DFT results

formula	space group	system	theory	remark	result
(110) diamond cubic Sn surface	-	9.4 Å layer with hydrogen surface passivation	LDA	-	VBM depth below vacuum 4.74 eV
PbO	P4/nmm	sheet, 3 layers	r2SCAN+rVV10	-	EA 2.49 eV
Sn4MgGeO6	#25	substitutional F impurity at the O site (F_O) (next to 2 Mg), 1-in-12 replacement	rVV10	-	ΔE_sub -0.78 eV
HfSSe	#11	two-dimensional crystal, 3-layer slab	PBE+D3(BJ)	-	cleaving energy 0.41 J m⁻²
PdCo	-	slab cut parallel to the (11-20) plane, with a thickness of about 8 Å	PBE	-	net magnetization 1.12 μB per atom
InAl2N3	#36	substitutional P impurity at the N site (P_N) (3-fold site), 1-in-18 replacement	PBE	-	calculated largest spacing between adjacent energy levels near the Fermi level 1.478 eV; calculated HOMO-LUMO gap 1.478 eV
Ga4Te3Se	P3m1	neutral Ga vacancy (site 2 of 4), 32-atom cell, from the pure elements	PBE+D3(BJ)	-	defect formation energy 1.82 eV
Sc2BiSbTe6	-	two-dimensional crystal	PBE	doubtful	EA 4.30 eV